DFT results

- atomic Al adsorbed on Al/Ir-terminated IrAl(110) precovered with 7.8 Cl per nm², 1.02 nm² cell: rev-vdW-DF2 (remark: the surface itself rearranges; the layer rearranges into a higher form than its reference, and a lower one may exist; an adsorbed state may be short-lived) shortest bond from adsorbate Al to surface Ir 2.41 Å, shortest bond from adsorbate Al to surface Al 2.83 Å